First-principles data

Task: estimate the HSE06 hybrid DFT result for a neutral Sc vacancy in ScZrRh6 (P4/mmm) (32-atom cell, from the pure elements) (remark: doubtful: it includes the strain energy of another functional's geometry).
Answer: formation energy 5.45 eV